| Formula | Case | Theory | Remark | Result |
|---|---|---|---|---|
| the reaction Ni(iPr-amd)* → Ni(CH3CH(CH2)NC(CH3)NCH(CH3)CH3)* + H* on Al/Ni-terminated NiAl(110) | iPr-amd: N,N'-diisopropylacetamidinate | optB88-vdW//rev-vdW-DF2 | this method puts whole depositions too far uphill | reaction energy with each species adsorbed separately 0.59 eV |
| a-Si2N2O | reaction Si-O + HCl → Si-Cl + H-O of one molecule with one Si-O bond, search over bonds of this kind, lowest result | PBE0-D3(BJ) on r2SCAN+rVV10 geometries | the same calculation in r2SCAN+rVV10 missed its lab check on reaction energies; a learned potential made the glass; the attacked bond doesn't fully break | net reaction energy E_rxn (reference: molecule in vacuum and empty glass matrix, negative values favorable) -0.40 eV |
| amorphous SiO2 with 4.1 OH per nm² | reaction O-H* + (O)2Zr(C5H5)(NMe2)* → (O)3Zr(C5H5)* + HNMe2 (later ligand exchange; following O-H* + ZrCp(NMe2)3 → O-Zr(C5H5)(NMe2)2* + HNMe2 and then O-H* + O-Zr(C5H5)(NMe2)2* → (O)2Zr(C5H5)(NMe2)* + HNMe2; the grafted Zr is bonded to two O of the surface), 1.45 nm² cell | rev-vdW-DF2//r2SCAN+rVV10 | not checked against measurements; may be largely strain; one patch of a glass that a learned potential made | ΔE_rxn (separated products) 0.29 eV; surface reaction energy excluding product desorption -0.27 eV; ΔE_des of the gaseous product 0.56 eV |
| a-SiC:H with 42 at.% H (modeled as Si40C44H60) | reaction Si-Si + H2O → Si-OH + H-Si of one molecule with one Si-Si bond, search over bonds of this kind, lowest result | PBE0-D3(BJ) on r2SCAN+rVV10 geometries | the same calculation in r2SCAN+rVV10 missed its lab check on reaction energies; the glass is a bond-switching model | net reaction energy E_rxn (reference: molecule in vacuum and empty glass matrix, negative values favorable) -1.42 eV |
| elementary step SiCl2N(C(CH3)(NCH3))(CH3)* → SiClN(C(CH3)(NCH3))(CH3)* + Cl* on NiSi(111) with mixed Ni/Si termination | - | r2SCAN+rVV10//rev-vdW-DF2 | not checked against measurements | reaction energy with each species adsorbed separately -0.27 eV |
| Ge(100)-(2×1) surface with every surface dimer terminated by one Cl per atom | etch step (*Ge)GeCl3 + *Ge-Cl → *Ge-*Ge + GeCl4(g), where the two that stay were already bonded before the step (GeCl4 leaving, with a neighbour's Cl; once the site has reacted with 2 Cl2), A = 1.28 nm² per surface cell | RPBE//r2SCAN+rVV10 | r2SCAN+rVV10 missed its lab check on desorption; includes the strain of a crowded layer | reaction energy including product desorption -2.58 eV |
| Cu2O(100) with 5.6 bridging OH per nm² (a model of copper's native oxide), carrying the product of O-H* + Ru(PhEt)(Et-chd) → O-Ru(PhEt)(Et-chd·H)* | reaction Ru(PhEt)(Et-chd·H)* + H2 → Ru(Et-chd·H)(H2)* + PhEt, slab cell with a surface area of 1.43 nm² | rev-vdW-DF2//r2SCAN+rVV10 | not checked against measurements | reaction energy from the separated reactants to the separated products 0.70 eV |
| hydrogenated amorphous silicon carbonitride (SiCN:H) with 39% H (modelled as Si36N22C28H54) | reaction Si-CH3 + HBr → Si-Br + CH4 of one molecule with one Si-CH3 bond, at one 1.87 Å bond picked for a low product, with the attacked Si bonded to 2 N and 2 C, and the leaving C to 3 H and 1 Si at angles of 110°, 111° and 113° to the bond | PBE0-D3(BJ) on r2SCAN+rVV10 geometries | the same calculation in r2SCAN+rVV10 missed its lab check on reaction energies; the glass is a bond-switching model | final-state energy relative to the free reactant molecule and pristine glass (by-product in the gas phase, negative if exoergic) -1.39 eV |
| Br-terminated Si(111) with one Br per top-layer Si atom | etch step (*Si)3SiBr + H(g) → Si-H-Si, with the radical bridging the two atoms whose bond has parted (H• breaking the Si-Si back bond), A = 1.15 nm² per surface cell | HSE06-D3(BJ)//r2SCAN+rVV10 | not checked against measurements; its electronic state is in doubt | product energy with respect to the separated reactants -0.41 eV |
| decomposition of adsorbed SiH3OCH(CH2N(CH3)2)(CH3) to adsorbed 1-dimethylamino-2-propoxide and adsorbed SiH3 on Cu(111) | dmap: 1-dimethylamino-2-propoxide | r2SCAN+rVV10//rev-vdW-DF2 | not checked against measurements | reaction energy with each species adsorbed separately -0.66 eV |
| CH3NH* → CH2NH* + H* on Co/Si-terminated CoSi2(110) | - | optB88-vdW//rev-vdW-DF2 | not checked against measurements | reaction energy with each species adsorbed separately 0.43 eV |
| Al(C2H5)* → Al* + C2H5* on the Al/Co-terminated CoAl(110) surface | - | RPBE//rev-vdW-DF2 | this method puts whole depositions too far uphill | reaction energy with each species adsorbed separately 1.09 eV |
| AlFI2_ads → AlI2_ads + F_ads on aluminum-terminated Al3Ta(110) | - | rev-vdW-DF2 | this method puts whole depositions too far uphill | reaction energy with each species adsorbed separately 0.65 eV |
| CH2CH* + O* → C2H2* + OH* step on the (10-11) surface of Ru | - | RPBE//rev-vdW-DF2 | not checked against measurements | reaction energy with each species adsorbed separately 0.06 eV |
| cyclo[CCCH2CH2CHCHCHCH2]* → cyclo[CCCH2CHCHCHCHCH2]* + H* on Al/Ir-terminated IrAl(110) | - | rev-vdW-DF2 | not checked against measurements | reaction energy with each species adsorbed separately -0.54 eV |
| amorphous Ta2O5 surface with 4.7 OH groups per nm² after bis(ethylcyclopentadienyl)ruthenium reacts with O-H* to form O-Ru(EtCp)* and release ethylcyclopentadiene | reaction Ru(EtCp)* + H2 → RuH* + EtCpH, slab cell with a surface area of 1.27 nm² | rev-vdW-DF2//r2SCAN+rVV10 | not checked against measurements; a structure isn't fully relaxed; one patch of a glass that a learned potential made; other bonds change too; the slab has a lower form | reaction energy from the separated reactants to the separated products 4.12 eV; gaseous product desorption energy 3.86 eV |